HfTaSi (space group Pnma) / optB88-vdW (remark: doubtful: it includes the strain energy of another functional's geometry) / formation energy per atom: -0.63 eV per atom
InAl₂As₃ (space group Imm2) / SCAN (remark: doubtful: it includes the strain energy of another functional's geometry) / formation energy per atom: -0.50 eV per atom
MgTaNbO₆ (space group P4̄2₁m) / PBEsol / formation energy per atom: -2.84 eV per atom
CsAg3S2 (space group C2/m) / MACE-MPA-0 (machine-learned potential) / formation energy per atom: -0.40 eV per atom
theta-alumina / r²SCAN / formation energy per atom: -3.35 eV per atom [experiment: Al2O3 (phase not stated): formation enthalpy = -1676 kJ/mol (298.15 K)]
Li₄Si₂PN₃ (space group Amm2) / PBEsol / formation energy per atom: -0.28 eV per atom
Zr₄CAs₄ (space group I4/mmm) / PET-OMat-S (machine-learned potential) / formation energy per atom: -0.44 eV per atom
TaSiC₂ (space group R3m) / PBEsol / formation energy per atom: 0.09 eV per atom
Cd₃PbSn₂S₆ (space group Pm) / LDA (remark: doubtful: it includes the strain energy of another functional's geometry) / formation energy per atom: -0.53 eV per atom
Y2TaNbO8 (space group P2) / PBE (remark: doubtful: it includes the strain energy of another functional's geometry) / formation energy per atom: -3.20 eV per atom
In4AlP5 (space group I-4) / PBE / formation energy per atom: -0.32 eV per atom
BaZrTe₆ (space group Amm2) / LDA (remark: doubtful: it includes the strain energy of another functional's geometry) / formation energy per atom: -0.71 eV per atom
ordered Cs₃.₅Rb₀.₅PbCl₆ (space group R32) / PET-MAD-S 1.6+D3(BJ) (machine-learned potential) / formation energy per atom: -2.12 eV per atom
CsCaBr₃ (cesium calcium bromide) (space group P6₃/mmc) / r²SCAN / formation energy per atom: -2.34 eV per atom
Sn₂GeSe₆ (space group C2/m) / vdW-DF-cx (remark: doubtful: it includes the strain energy of another functional's geometry) / formation energy per atom: -0.29 eV per atom
3R-WS2 (space group R3m) / PBE (remark: doubtful: it includes the strain energy of another functional's geometry) / formation energy per atom: -0.89 eV per atom [experiment: WS2 (P63/mmc): formation enthalpy = -62 kcal/mol, or -0.896 eV/atom (298 K)]